First-principles data

r2SCAN gives Hf2TiWNi2Si6 (Cm) (remark: doubtful: the average over energy may be far from the value at the Fermi level itself, and can even change the other way) a DOS within ~0.4 eV of E_F of 0.523 states/eV per atom.
PET-OMat-S (machine-learned potential) predicts that Co2LiSi (Fm-3m) has a Hill shear modulus of 112.9 GPa, a VRH-averaged elastic modulus E of 277.1 GPa, an elastic stiffness c11 of 299.5 GPa, an elastic stiffness c12 of 104.1 GPa, an elastic stiffness c44 of 124.4 GPa and a ν (Hill average) of 0.227.
PET-OMat-S (machine-learned potential) predicts that Mn8Co10NiPd (I4/mmm) (-2.4% biaxial strain in the (001) plane) has a volume per atom of 11 A^3/atom.
AM05 predicts that Mn2Pd3Ni (C2/m) (-1.6% uniaxial strain along [010]) has a total magnetic moment per atom of 1.5 Bohr magnetons per atom.
rev-vdW-DF2 predicts that MgAl2GeO6 (P-3m1) ((0001) biaxial strain, ε = -0.8%) has a volume per atom of 11 A^3/atom.
PET-MAD-S 1.6 (machine-learned potential) gives Ni3Ga (I4/mmm) (-0.75% uniaxial strain along [110]) a ΔE vs. the undeformed cell of 0.407 meV atom⁻¹ and a uniaxial stress σ (positive in tension) of -1.497 GPa.
r2SCAN predicts that TaV3B4 (Cm) (Cm configuration) has a lattice parameter along the a axis of 6.224 Å, a b-axis lattice constant of 6.025 Å, a lattice constant c of 4.393 Å, a ρ of 8.127 g/cc and a mean nearest-neighbor separation of 2.035 Å.
r2SCAN gives Au4MnGa (Cmmm) a DOS within ~0.2 eV of E_F of 0.283 states/eV per atom, a degree of spin polarisation around E_F of -7.36 %, a Hill shear modulus of 20.78 GPa, a VRH-averaged elastic modulus E of 59.16 GPa, a maximum local spin moment of 4.232 Bohr magnetons and a ν (Hill average) of 0.424.
LDA predicts that Au2CuSn (P4/mmm) has a computed energy gap of 0.0 eV.
mBJ predicts that M'-type lutetium tantalate ((100) biaxial strain, ε = +2%) has a hole effective mass m_h* harmonically averaged over directions of 2.401 mₑ.
r2SCAN+D3(BJ) gives Ni2CuSe6 (C2/m) a formation energy per atom of -0.2 eV/atom.
SevenNet-l3i5 (machine-learned potential) gives CuZnTe2 (P3m1) an elastic stiffness c44 of 8.15 GPa, a ν (Hill average) of 0.404, a speed of sound (longitudinal, polycrystalline) of 3.147 km/s, an aggregate shear-wave velocity V_S of 1.264 km/s and a Debye temperature Θ_D from the average sound velocity of 141.3 K.